Computed values

Compound, Symmetry, Case, Theory, Volume [Å³ per atom]
monoclinic InCu7O4, No. 12, -1% biaxial strain in the (001) plane, MACE-MPA-0 (machine-learned potential), 14.4
LaEuP2O8, I-4m2, +2% biaxial strain in the (110) plane, PET-OMat-S (machine-learned potential), 13.9
orthorhombic Cd3Se2Te, No. 36, -, PBEsol, 30.1
orthorhombic InAlAs2, No. 38, -, PBEsol, 20.5
HfTiSi2, Pmc21, -, PET-OMat-S (machine-learned potential), 16.1
ScInN2, P4/mmm, -, PET-OMat-S (machine-learned potential), 12.3
orthorhombic LiMn2O3F, No. 62, -, PBE+U, 11.2
BiTaC2, P63mc, -, r²SCAN+D3(BJ), 19.1